1. cristobalite-like GeSe2 [I-42d], Ti on Ge's site: HSE shortest Ti–Se separation, defect charge 0 2.38 angstrom, off-center displacement of Ti (charge state 0) 0.02 angstrom, shortest Ti–Se separation, defect charge -1 2.44 angstrom, off-center displacement of Ti (charge state -1) 0.01 angstrom, shortest Ti–Se separation, defect charge -2 2.43 angstrom, off-center displacement of Ti (charge state -2) 0.39 angstrom
2. rhombohedral indium monoselenide, interstitial titanium atom: r²SCAN+rVV10 shortest Ti–Se separation, defect charge +2 2.71 angstrom, shortest Ti–Se separation, defect charge +1 2.67 angstrom